DFT results

the gas-phase dissociation MgH(NHMe)⁻ → MgH⁻ + NHMe was studied in ωB97M-V//ωB97X-D3(BJ) (remark: not checked against measurements), where its dissociation energy at 0 K equals 2.48 eV.
the gas-phase dissociation HfCp(OMe)⁺ → Hf(OMe) + Cp⁺ was studied in ωB97M-V//ωB97X-D3(BJ) (remark: not checked against measurements), where its dissociation energy at 0 K equals 6.66 eV.
the gas-phase dissociation ZrCl2(OH)2⁻ → ZrCl(OH)2 + Cl⁻ was studied in ωB97M-V//ωB97X-D3(BJ) (remark: not checked against measurements), where its dissociation energy at 0 K equals 1.98 eV.
Within ωB97M-V//ωB97X-D3(BJ), the gas-phase dissociation GaH2Me⁻ → GaH2 + CH3⁻ (remark: not checked against measurements) is found to have a dissociation energy at 0 K of 3.21 eV.